- Sc3Zn2Ga (space group P4/mmm): r²SCAN+SOC mean atomic volume 18.5 Å³/atom
- 1T-PdSe2, +1.5% shear strain between [0001] and [1-100]: hybrid DFT (HSE06) lowest ω_opt(Γ) (< 0 if imaginary) 144.3 1/cm